Within HSE06 hybrid DFT, C on N's site next to a vacancy of N in BN (F-43m) (charge +1, spin 1/2, about Cs symmetry, nucleus: B with 3 N at 1.50 Å, with the most spin) (remark: in a test radical the isotropic part was over 25% off the all-electron value) is found to have an isotropic ¹¹B hyperfine coupling constant of 24.6 MHz and a dipolar hyperfine coupling T of ¹¹B (A∥ = a_iso + 2T) of 13.3 MHz.